DFT results

Calculations on a CdBiS₂Cl(001) slab in Pnma, no. 62 (film thickness 6.3 Å) with DFT (PBEsol) yield an E_surf of 0.50 J/m2.
Calculations on an atomically thin sheet of indium gallium sulfide (InGaS₂) in P3m1, no. 156 (4L) with DFT-LDA (remark: doubtful) yield an EA of 5.61 eV.
With DFT (PBEsol), we obtain for a carbon dopant on a nitrogen site (next to 4 Al and 2 Sc) in scandium aluminum nitride (ScAlN₂) in C2/m, no. 12 (1 out of 16) a lattice constant a of 10.05 Å, a lattice parameter b of 3.033 Å, a c of 5.278 Å, an average distance from the dopant site to its 6 nearest neighbors of 2.148 Å and a relative change in volume per atom of 0.725 %.
With DFT (PBE), we obtain for a lead dopant on an antimony site (site 1 of 2) in a sheet of ScBiSb₂Te₆ (1 out of 4) (remark: doubtful) a work function φ of 4.85 eV.
Calculations on the neutral oxygen vacancy (site 1 of 5) in B-type Sc₂O₃ (45-atom supercell, Sc-rich conditions) with DFT (PBE) yield a formation energy of 0.32 eV.
Calculations on the (010) surface of Cd2ZnSeTe2 in Imm2 (8.7 Å film) with DFT-LDA yield an E_surf of 0.39 J/m2.
Calculations on a neutral Cs vacancy in CsCaCl3 in Cmmm (under -1.5% of biaxial strain in the (110) plane (on the ordered crystal's own axes), 30-atom cell, from the pure elements) with r2SCAN meta-GGA (remark: doubtful: it includes the strain energy of another functional's geometry) yield a formation energy of 6.16 eV.
Calculations on 3R-NbS₂ with PBE+D3(BJ) yield a cell volume per atom of 18.4 Å3/atom.
With DFT (PBEsol), we obtain for TiMoRh₃Co₃ intermetallic in P4mm, no. 99 a N(E) within ~0.4 eV of E_F of 0.881 states/eV per atom.
With r²SCAN+rVV10, we obtain for a neutral tellurium-on-tungsten antisite (next to 3 S and 3 Te) in W₂SSeTe₂ in P3m1, no. 156 (24-atom host supercell) (remark: doubtful) a total spin magnetic moment of the cell of 0.222 Bohr magnetons and a max. atomic spin moment m_s of 0.054 Bohr magnetons.
With SevenNet-l3i5 (machine-learned potential), we obtain for neutral hydrogen at an interstitial site in A15 Ta₃Sb (32-atom supercell, Sb-rich conditions) a formation energy of -0.35 eV.
Calculations on the (110) surface of LiRh2As in Fm-3m (4.1 Å film) with r²SCAN+rVV10 (remark: doubtful: it includes the strain energy of another functional's geometry) yield an E_surf of 1.39 J/m2.
Calculations on Zn₂STe in R3m, no. 160 with DFT (PBEsol) yield a lattice constant a of 4.044 Å and a c of 19.85 Å.
Calculations on an In₃As₂Sb(112̄0) slab in P3m1, no. 156 (film thickness 4.4 Å) with DFT (PBEsol) yield an EA of 3.68 eV.
Calculations on a Zn₂SiO₄(110) slab in I4̄2d, no. 122 (film thickness 9.9 Å) with DFT (PBE) yield a calculated band gap E_g of 2.26 eV. In the lab, bulk Zn2SiO4 (willemite, R-3) shows a band gap of 5.4 eV.
Calculations on a neutral cadmium-on-tin antisite in MgCdSnSiO₆ in R3, no. 146 (70-atom host supercell) with DFT (PBEsol) yield a total spin magnetic moment of the cell of 2 Bohr magnetons and a max. atomic spin moment m_s of 0.209 Bohr magnetons.
Calculations on Li3PSe2S2 in Fmm2 with PBE+D4 yield a cell volume per atom of 20.6 Å3/atom.
With PBE+D3(BJ), we obtain for an atomically thin sheet of copper selenide (CuSe) in P4/nmm, no. 129 (layer number N = 1) an E_form of 0.12 eV per atom.
Calculations on hafnium titanium oxide (HfTiO₄) in Pmn2₁, no. 31 with DFT (PBEsol) yield a lattice constant a of 3.891 Å, a lattice parameter b of 6.221 Å, a c of 9.234 Å, a theoretical density of 4.314 g/cm3, an average nearest-neighbour interatomic distance of 1.884 Å and a shortest nearest-neighbor distance of 1.787 Å. In experiments on HfTiO4 (Pbcn), the density is 7.21 g/cm³.
Calculations on a neutral phosphorus-on-arsenic antisite in InGaPAs in Pmm2, no. 25 (vs. pure elements, 32 atoms/cell) with r2SCAN meta-GGA yield a formation energy of -0.05 eV.
With GLLB-SC, we obtain for tin lead magnesium selenide (SnPb₂Mg₃Se₆) in C2/m, no. 12 a m_h* (harmonic average over directions) of 0.307 mₑ.
With PBE0@PBE, we obtain for an orthorhombic MgSiN₂(100) slab in Pna2₁, no. 33 (film thickness 13.2 Å) an EA of 1.83 eV.
With DFT (PBEsol), we obtain for the (11-20) surface of LaTiAl4 in P6/mmm (8.9 Å film) a work function φ of 4.02 eV.
Calculations on a LiBC(112̄0) slab in P6₃/mmc, no. 194 (film thickness 5.5 Å) with r2SCAN meta-GGA yield an EA of 3.27 eV.
With DFT (PBEsol), we obtain for a Ga₅P₂As₂Sb(010) slab in Cm, no. 8 (film thickness 4.0 Å) a calculated direct gap E_g,dir of 1.657 eV.
With rev-vdW-DF2, we obtain for the neutral tellurium vacancy (site 5 of 5) in W₂Mo₂Se₃Te₅ in P3m1, no. 156 (36-atom host supercell) an average outward displacement of the defect's nearest neighbors of -0.216 Å and a max. displacement of host atoms of 0.256 Å.
Calculations on a film, in (100) orientation, of rubidium gold sulfide (RbAuS) (approximately 10 Å thick) with DFT (PBE) yield an EA of 2.22 eV.
With optB88-vdW, we obtain for WMoS₂Se₂ in Pm, no. 6 (remark: doubtful: it includes the strain energy of another functional's geometry) an E_form of -0.81 eV per atom.
With DFT (PBE), we obtain for strontium gold arsenide (SrAuAs) in P6₃/mmc, no. 194 a calculated band gap E_g of 0.00 eV.
With DFT (PBEsol), we obtain for In4Te3S3 in P1 an isotropic shear modulus μ (Hill approximation) of 12.70 GPa, an isotropic Young's modulus in the Voigt–Reuss–Hill (VRH) scheme of 31.88 GPa, a highest zone-center phonon frequency of the computed cell of 326.9 cm-1, an enthalpy of mixing ΔH_mix from the Imm2 end members In₂S₃ and In₂Te₃ of 17.87 meV per atom, a Poisson's ratio (Hill) of 0.255 and an isotropic aggregate V_P of 2.756 km s⁻¹.
With DFT (PBEsol), we obtain for an epsilon-Au₃In(001) slab (film thickness 10.3 Å) an average nearest-neighbour interatomic distance of 2.836 Å, a slab thickness d between the centres of the outermost atoms of 8.391 Å and a shortest nearest-neighbor distance of 2.816 Å.
With DFT (PBE), we obtain for a D024 TiNi₃(0001) slab (film thickness 18.7 Å) an average nearest-neighbour interatomic distance of 2.493 Å, a slab thickness d between the centres of the outermost atoms of 16.60 Å and a shortest nearest-neighbor distance of 2.439 Å.